Calculated properties

Sr2SSe in R3m / OFR2 / calculated direct gap E$_{g}$,dir 2.883 eV
BaSrZnWO$_{6}$ in F$\bar{4}$3m / LDA / volume 12.5 Å3/atom
CrAg$_{3}$S$_{4}$ in P$\bar{4}$3m / r²SCAN (remark: without LO-TO splitting) / top zone-centre optical mode 381 1/cm
Pt2Mo-type MoNi2 in Immm, -4.5% biaxial strain in the (001) plane / GGA-PBEsol / lowest Γ-point phonon frequency excluding acoustic modes (imaginary reported as negative) 185.5 1/cm
Mn$_{3}$Pb in Fm$\bar{3}$m / r²SCAN (remark: not the ground state) / lowest Γ-point phonon frequency excluding acoustic modes (imaginary reported as negative) 115.7 1/cm
CuAl$_{5}$O$_{8}$ in F$\bar{4}$3m / MACE-MPA-0 (machine-learned potential) / polycrystalline shear modulus in the Voigt-Reuss-Hill approximation 94.55 GPa / Hill Young's modulus E$_{H}$ 246.6 GPa / elastic stiffness constant C$_{11}$ 300.9 GPa / elastic stiffness constant C$_{12}$ 163.8 GPa / elastic stiffness constant C$_{44}$ 117.3 GPa / maximum phonon frequency at Γ (simulation cell) 762.2 1/cm
YAg$_{4}$Zn$_{2}$ in I4/mmm / r²SCAN / calculated E$_{g}$ 0.00 eV
Cs$_{4}$RbAgO$_{2}$Te in P4/mmm / GAM / polycrystalline shear modulus in the Voigt-Reuss-Hill approximation 6.44 GPa / Hill Young's modulus E$_{H}$ 17.05 GPa / elastic stiffness constant C$_{11}$ 26.96 GPa / elastic stiffness constant C$_{12}$ 7.53 GPa / elastic stiffness constant C$_{13}$ 11.08 GPa / elastic stiffness constant C$_{33}$ 32.86 GPa